First-principles data

## TiIrSi (space group Pnma), (010)-oriented surface, 5.8 Å film
GGA-PBEsol results
γ_surf: 2.7 J m-2

## Ta₂O₅ (space group C2/m), (001)-oriented surface, 6.9 Å film
GGA-PBEsol results
γ_surf: 0.7 J m-2